First-principles data

C11b MoSi2 with Ag substituted on Si sites at the (112)[1-10] symmetric tilt grain boundary, one solute atom per 0.82 nm²; RPBE (remark: not checked against measurements; the solute relaxes over 1 Å off that site); E_seg at the most stable segregation site, relative to a substitutional site in bulk MoSi2 (negative if bound): -0.87 eV
P substituting for Si at the tetragonal MoSi2(110)/Ti-terminated TiN(111) coincidence interface, one solute atom per 0.71 nm², matched at 4:9 surface cells, rotated by 0.1°, TiN strained by 0.9% and 0.6%; DFT (PBEsol) (remark: not checked against measurements; an idealized interface, with no sites tried inside the TiN); E_seg at the most stable segregation site, relative to a substitutional site in bulk MoSi2 (negative if bound): -0.61 eV
Cl substituting for Si at the metastable form of the coincidence interface of tetragonal MoSi2(110) with O-terminated α-quartz SiO2(0001), substituting for Si 0.2 Å from the interface plane, one solute atom per 1.59 nm², matched at 9:7 surface cells, rotated by 19°, SiO2 strained by 4.4% and 4%; r2SCAN meta-GGA (remark: not checked against measurements; an idealized interface, with no sites tried inside the SiO2; the partner has distorted; the clean interface may be only metastable; the host has moments that may be an artifact; the solute relaxes over 1 Å off that site); solute binding energy relative to a substitutional site in bulk MoSi2, negative if bound: -4.10 eV
S substituting for Si at the coincidence interface of tetragonal MoSi2(110) with Si-terminated 3C-SiC(111), one solute atom per 0.71 nm², matched at 4:9 surface cells, rotated by 0.1°, SiC strained by -2% and -2.3%; r2SCAN meta-GGA (remark: not checked against measurements; an idealized interface, with no sites tried inside the SiC); E_seg at the most stable segregation site, relative to a substitutional site in bulk MoSi2 (negative if bound): -2.18 eV
B substituting for Si at the coincidence interface of tetragonal MoSi2(110) with Ta-terminated WC-type TaN(0001), substituting on the most compressed Si site, one solute atom per 0.71 nm², matched at 4:9 surface cells, rotated by 0.1°, TaN strained by 2.8% and 2.5%; r2SCAN meta-GGA (remark: not checked against measurements; an idealized interface, with no sites tried inside the TaN); solute binding energy relative to a substitutional site in bulk MoSi2, negative if bound: -0.40 eV